Simulation summary

With RPBE, we obtain for the CsCl-type NiAl Σ3 (112)[1-10] symmetric tilt boundary with Ru replacing Ni (1.24 solute atoms per nm²) (remark: not checked against measurements) an E<sub>seg</sub> at the most stable site vs. the same site type in bulk NiAl (negative if bound) of -0.11 eV.